Calculated properties

GGA-PBEsol gives the (001) surface of VGa2Al8 (P-1) (13.9 Å film) a N(E) within ~0.2 eV of E$_F$ of 0.562 states/eV per atom. WC gives the (010) surface of MgF2 (Pbcn) (8.3 Å film) an ionization potential of 8.31 eV. r²SCAN gives a (100)-oriented film of Pd$_2$ZnIn$_2$ (approximately 10 Å thick, indexed in the ordered unit cell, with Sn on the outermost In sites) an electron work function of 4.65 eV. r²SCAN+rVV10 predicts that As incorporated on the Ti sublattice in titanium disilicide (P3$_2$12) (1-in-9 replacement) has a N(E) within ~0.4 eV of E$_F$ of 0.384 states/eV per atom. GGA-PBEsol gives In$_2$Ga$_2$N$_3$As (Cm) a frequency of the lowest Γ-point optical mode (negative values denote imaginary frequencies) of 47.80 cm^-1. r²SCAN predicts that VTe$_4$ (Cccm) has a length of lattice vector a of 9.179 Å, a lattice constant b of 9.179 Å and a unit-cell edge length c of 6.861 Å. r²SCAN predicts that Nb$_5$CrMn$_4$ (P4/mmm) has a total magnetic moment per atom of 0.08 μ_B/atom. r²SCAN predicts that Se incorporated on the Sb sublattice (site 2 of 8) in InGa$_4$Al$_3$Sb$_8$ (Cm) (1-in-24 replacement) has a length of lattice vector a of 7.602 Å, a lattice constant b of 4.385 Å, a unit-cell edge length c of 28.73 Å, an average distance from the dopant site to its 4 nearest neighbors of 2.696 Å and a volume change per atom of -0.001 %. HSE gives Ir4Ni5 (I4/mmm) a calculated E$_g$ of 0.00 eV. GGA-PBEsol gives a neutral Sb monovacancy (site 7 of 7) in InGa$_5$AlSb$_7$ (Cm) (42 atoms per supercell, pure elements as reference) (remark: doubtful) a ΔE$_f$ of 2.68 eV. BEEF-vdW gives a (100)-oriented surface of TaCo$_3$ (I4/mmm) (7.2-Å-thick slab) a total magnetic moment per atom of 0.61 μ_B/atom. GGA-PBEsol gives the (10-10) surface of Nb2PtAl3 (P63/mmc) (13.5 Å film) a surface formation energy of 2.15 J/m2. r²SCAN+D4 gives a neutral Se interstitial in Zn$_6$S$_5$Se (C2) (supercell size: 36 atoms) a calculated max. energy gap near E$_F$ of 1.975 eV and a calculated E$_{LUMO}$ − E$_{HOMO}$ of 1.975 eV. GGA-PBEsol gives Pt$_3$Bi$_2$Se$_2$ (I2$_1$3) a N(E) within ~0.4 eV of E$_F$ of 0.256 states/eV per atom. r²SCAN predicts that Ca substituting for La in LaYAuSi3 (Fmmm) (1 in 4) has a length of lattice vector a of 8.216 Å, a lattice constant b of 8.611 Å, a unit-cell edge length c of 14.26 Å, an average distance from the dopant site to its 12 nearest neighbors of 3.181 Å and a volume change per atom of -0.793 %. r²SCAN predicts that Ba$_3$Nb$_2$TiO$_9$ (P-3m1) has a N(E) within ~0.4 eV of E$_F$ of 0.248 states/eV per atom. GGA-PBEsol predicts that the (100) surface of InAl4N5 (I-4) (7.1 Å film) has an ionization potential of 5.80 eV. r²SCAN predicts that Hf$_3$Ni$_2$Ge$_4$ (C2/m) has a N(E) within ~0.4 eV of E$_F$ of 0.416 states/eV per atom. HISS gives a (110)-oriented surface of Ba$_5$Ga$_2$Bi$_5$ (C2/m) (13.4-Å-thick slab) a N(E) within ~0.2 eV of E$_F$ of 0.288 states/eV per atom. GGA-PBEsol predicts that a (11-20)-oriented surface of RhCoPt$_2$ (R-3m) (5.4-Å-thick slab) has a total magnetic moment per atom of 0.70 μ_B/atom. GGA-PBEsol gives Sb incorporated on the vanadium sublattice in α-vanadium pentoxide (1-in-8 replacement) (remark: doubtful) a substitution energy E$_{sub}$ of 4.68 eV. r²SCAN gives vanadium incorporated on the W sublattice (site 2 of 2) in WMoS$_3$Se (P-6m2) (1-in-6 replacement) (remark: doubtful: it includes the strain energy of another functional's geometry) a substitution energy E$_{sub}$ of -0.20 eV. r²SCAN gives a (100)-oriented surface of ScZrTiAl (P4/nmm) (10.4-Å-thick slab) a surface formation energy of 1.63 J/m2. HSE predicts that Pb incorporated on the Si sublattice in 2H-silicon carbide (P6$_3$mc) (6.25% Pb substitution) has a calculated max. energy gap near E$_F$ of 3.193 eV and a calculated E$_{LUMO}$ − E$_{HOMO}$ of 3.193 eV. In experiments on undoped SiC (2H, P63mc), the band gap is 3.2 eV. r²SCAN+D3(BJ)-ATM predicts that neutral Mo on the Ta site (site 4 of 5) in Ta$_7$Mo (Pmmm) (Mo-rich environment, 32 atoms per supercell) has a ΔE$_f$ of -0.22 eV. GGA-PBEsol predicts that KAsSeO$_6$ (P312) has an ε(0) of 8.0. SCAN+rVV10 predicts that a (100)-oriented surface of Ta$_2$Ru$_5$As (Pbam) (13.5-Å-thick slab) has a calculated E$_g$ of 0.00 eV. PET-MAD-S 1.6 (machine-learned potential) gives BiTeSe$_4$ (P2/m) (remark: doubtful: it includes the strain energy of another functional's geometry) a formation energy from the elements of -0.11 eV atom⁻¹. HSE predicts that neutral Te on the Se site in Al$_2$TeSe$_4$ (I4/m) (28 atoms per supercell, pure elements as reference) has a ΔE$_f$ of 0.62 eV. MACE-MPA-0 (machine-learned potential) gives Ca4Ir4Ga2SiGe (I4mm) a V/N of 20.8 Å³ per atom. PBEsol+DMFT gives Ru$_5$Ir$_2$Ni$_3$ (P3m1) a long-time d-shell moment in the paramagnet (maximum over sites) of 0.346 μ_B and a max. d-shell μ$_{inst}$ of 1.581 μ_B. HSE predicts that Al substituting for Ge (site 1 of 2) in Ti2Ge (P31m) (1 in 9) has a N(E) within ~0.4 eV of E$_F$ of 0.490 states/eV per atom.